| compound | space group | method | remark | result |
|---|---|---|---|---|
| LaScO3 | R-3 | MACE-MPA-0 (machine-learned potential) | - | second-order elastic constant C44 50.09 GPa; Poisson's ratio (Voigt–Reuss–Hill average) 0.329; vL (polycrystal) 6.016 km s⁻¹; transverse sound velocity vt of the polycrystalline aggregate 3.035 km s⁻¹; Debye characteristic temperature from elastic data 414.6 K |
| Rb2MgFeH6 | P-3m1 | HSE06 | - | second-order elastic constant C44 6.99 GPa; Poisson's ratio (Voigt–Reuss–Hill average) 0.242; vL (polycrystal) 3.834 km s⁻¹; transverse sound velocity vt of the polycrystalline aggregate 2.238 km s⁻¹; Debye characteristic temperature from elastic data 299.7 K |
| KNa2P | Fm-3m | PBEsol | - | second-order elastic constant C44 17.35 GPa; Poisson's ratio (Voigt–Reuss–Hill average) 0.250; vL (polycrystal) 4.661 km s⁻¹; transverse sound velocity vt of the polycrystalline aggregate 2.691 km s⁻¹; Debye characteristic temperature from elastic data 313.1 K |
| TaAuAg | P4/nmm | PET-MAD-S 1.6 (machine-learned potential) | - | second-order elastic constant C44 43.58 GPa; Poisson's ratio (Voigt–Reuss–Hill average) 0.416; vL (polycrystal) 3.228 km s⁻¹; transverse sound velocity vt of the polycrystalline aggregate 1.225 km s⁻¹; Debye characteristic temperature from elastic data 158.9 K |
| SrCuP | P-6m2 | PET-OMat-S (machine-learned potential) | - | second-order elastic constant C44 34.96 GPa; Poisson's ratio (Voigt–Reuss–Hill average) 0.194; vL (polycrystal) 5.143 km s⁻¹; transverse sound velocity vt of the polycrystalline aggregate 3.168 km s⁻¹; Debye characteristic temperature from elastic data 377.1 K |
| ordered Ga0.8Al0.2As0.6Sb0.4 | R3m | PBEsol | - | second-order elastic constant C44 31.15 GPa; Poisson's ratio (Voigt–Reuss–Hill average) 0.263; theoretical Vickers hardness (Hv, empirical model) 5.101 GPa; vL (polycrystal) 4.537 km s⁻¹; transverse sound velocity vt of the polycrystalline aggregate 2.571 km s⁻¹; Debye characteristic temperature from elastic data 290.5 K |
| Zr3RuZn2 | P-3m1 | PBEsol | - | second-order elastic constant C44 36.93 GPa; Poisson's ratio (Voigt–Reuss–Hill average) 0.368; vL (polycrystal) 4.930 km s⁻¹; transverse sound velocity vt of the polycrystalline aggregate 2.254 km s⁻¹; Debye characteristic temperature from elastic data 291.1 K |
| ScPd6Ge2 | P-62m | PET-OMAD-S (machine-learned potential) | - | second-order elastic constant C44 64.07 GPa; Poisson's ratio (Voigt–Reuss–Hill average) 0.365; vL (polycrystal) 4.612 km s⁻¹; transverse sound velocity vt of the polycrystalline aggregate 2.125 km s⁻¹; Debye characteristic temperature from elastic data 288.6 K |
| FePt4Pd4 | I4/mmm | PET-OMat-S (machine-learned potential) | - | second-order elastic constant C44 81.93 GPa; Poisson's ratio (Voigt–Reuss–Hill average) 0.325; vL (polycrystal) 3.919 km s⁻¹; transverse sound velocity vt of the polycrystalline aggregate 1.994 km s⁻¹; Debye characteristic temperature from elastic data 269.0 K |
| Li4IrO4 | I4/m | MACE-MPA-0 (machine-learned potential) | not the ground state; doubtful: it relaxed to a cell whose proportions differ from the given one's by over 8% | second-order elastic constant C44 36.45 GPa; Poisson's ratio (Voigt–Reuss–Hill average) 0.331; vL (polycrystal) 4.017 km s⁻¹; transverse sound velocity vt of the polycrystalline aggregate 2.021 km s⁻¹; Debye characteristic temperature from elastic data 306.0 K |
| Ni3GeSe4 | I-42m | MACE-MPA-0 (machine-learned potential) | - | second-order elastic constant C44 29.85 GPa; Poisson's ratio (Voigt–Reuss–Hill average) 0.395; vL (polycrystal) 4.051 km s⁻¹; transverse sound velocity vt of the polycrystalline aggregate 1.688 km s⁻¹; Debye characteristic temperature from elastic data 210.2 K |
| Ca6Pd2Ge | P-62m | MACE-MPA-0 (machine-learned potential) | - | second-order elastic constant C44 27.13 GPa; Poisson's ratio (Voigt–Reuss–Hill average) 0.302; vL (polycrystal) 4.001 km s⁻¹; transverse sound velocity vt of the polycrystalline aggregate 2.129 km s⁻¹; Debye characteristic temperature from elastic data 233.8 K |